Computed values

- Mg2CdZnO4 [C2/m, #12], +2% biaxial strain in the (100) plane: LDA (remark: doubtful: it includes the strain energy of another functional's geometry) elastic strain energy 14.32 meV per atom
- InGa2AlO6 [R3, #146], -1.5% biaxial strain in the (0001) plane: GGA-PBE elastic strain energy 6.681 meV per atom, average in-plane normal stress (+ tensile, − compressive) -6.654 GPa
- Ag3Cu4Al3 [P3m1, #156], +1.5% biaxial strain in the (0001) plane: r²SCAN (remark: doubtful) elastic strain energy 3.610 meV per atom
- MgZn3S4 [P3m1, #156], +3% biaxial strain in the (0001) plane: GGA-PBEsol elastic strain energy 14.11 meV per atom, average in-plane normal stress (+ tensile, − compressive) 3.741 GPa
- TaNb3P4 [C2, #5], -2% uniaxial strain along [100]: GGA-PBEsol elastic strain energy 7.980 meV per atom, uniaxial stress σ (positive in tension) -8.331 GPa
- Ge2Si [P3m1, #156], +4.5% biaxial strain in the (0001) plane, other dimensions held: GGA-PBEsol elastic strain energy 48.42 meV per atom, average in-plane normal stress (+ tensile, − compressive) 6.986 GPa
- BaSrAl8 [Cmmm, #65], +1.6% uniaxial strain along [100], other dimensions held: GGA-PBE elastic strain energy 1.777 meV per atom, uniaxial stress σ (positive in tension) 1.498 GPa
- WMoN2 [P3m1], -3% biaxial strain in the (10-10) plane: LDA elastic strain energy 26.90 meV per atom, average in-plane normal stress (+ tensile, − compressive) -9.807 GPa
- TiPtSi [F-43m, #216], -0.8% biaxial strain in the (001) plane: SevenNet-0 (machine-learned potential) elastic strain energy 0.848 meV per atom, average in-plane normal stress (+ tensile, − compressive) -0.978 GPa
- Cd4ZnSe4Te [R3m, #160], +1% uniaxial strain along [0001]: Stillinger-Weber (force field) elastic strain energy 0.646 meV per atom, uniaxial stress σ (positive in tension) 0.751 GPa
- MgZnO2 [P-4m2, #115], -2% biaxial strain in the (001) plane: SevenNet-l3i5 (machine-learned potential) elastic strain energy 3.169 meV per atom, average in-plane normal stress (+ tensile, − compressive) -2.118 GPa
- SiGe [P-3m1, #164], -4.5% uniaxial strain along [0001]: GFN1-xTB (tight binding) elastic strain energy 19.49 meV per atom, uniaxial stress σ (positive in tension) -5.954 GPa
- CsKO [F-43m, #216], -0.8% biaxial strain in the (111) plane: LDA elastic strain energy -0.115 meV per atom, average in-plane normal stress (+ tensile, − compressive) 0.092 GPa
- calomel (HgCl), +2% biaxial strain in the (100) plane: LDA elastic strain energy 2.173 meV per atom, average in-plane normal stress (+ tensile, − compressive) 0.716 GPa
- WMoO6 [Fm-3m, #225], -1.2% biaxial strain in the (001) plane: GGA-PBEsol elastic strain energy 6.473 meV per atom, average in-plane normal stress (+ tensile, − compressive) -8.023 GPa
- ScAlO3 [R32, #155], +2% uniaxial strain along [0001]: GGA-PBEsol elastic strain energy 3.060 meV per atom, uniaxial stress σ (positive in tension) 5.179 GPa
- Ga2AlPAs2 [Pm, #6], -1% biaxial strain in the (001) plane: GFN1-xTB (tight binding) elastic strain energy 1.780 meV per atom, average in-plane normal stress (+ tensile, − compressive) -1.303 GPa
- CrPt2CoO4 [C2/m, #12], -1.5% biaxial strain in the (001) plane: SevenNet-0 (machine-learned potential) (remark: doubtful: it relaxed to a cell whose proportions differ from the given one's by over 8%) elastic strain energy 3.588 meV per atom, average in-plane normal stress (+ tensile, − compressive) -3.236 GPa
- Li5AgO2S [P4/mmm], -0.75% uniaxial strain along [100]: MACE-MPA-0 (machine-learned potential) elastic strain energy 0.199 meV per atom, uniaxial stress σ (positive in tension) -0.611 GPa
- Fe [I4/mmm], +2.4% uniaxial strain along [001], other dimensions held: MACE-MPA-0 (machine-learned potential) (remark: doubtful) elastic strain energy 1.490 meV per atom, uniaxial stress σ (positive in tension) 1.836 GPa
- NiZnInBi [P3m1, #156], +1.5% biaxial strain in the (0001) plane: GGA-PBEsol (remark: doubtful) elastic strain energy 3.835 meV per atom
- Hg4Se3S [P-43m], -1.2% biaxial strain in the (001) plane: PET-MAD-S 1.6+D3(BJ) (machine-learned potential) elastic strain energy 0.803 meV per atom, average in-plane normal stress (+ tensile, − compressive) -0.362 GPa
- ZrTaWC3 [P-3m1, #164], -1.6% uniaxial strain along [1-100]: PET-MAD-S 1.6 (machine-learned potential) elastic strain energy 3.162 meV per atom, uniaxial stress σ (positive in tension) -5.517 GPa
- K4Li2AsP [Amm2, #38], +3% biaxial strain in the (001) plane: PET-OMAD-S+D3(BJ) (machine-learned potential) elastic strain energy 6.124 meV per atom, average in-plane normal stress (+ tensile, − compressive) 1.125 GPa